{"formula": "interstitial hydrogen near the GeO2/Ge(110) heterointerface", "case": "1.8 Å from interface 2 in a-GeO2, bonded to 1 O for q = +1 and to 1 O for q = -1", "xc": "HSE06", "remark": "one site in one model; the H stays a proton, with its electrons on the stack's own atoms; this method missed its lab check", "isotropic Ge-73 hyperfine coupling constant of the atom with the largest spin density, charge state 0 [MHz]": -273.6}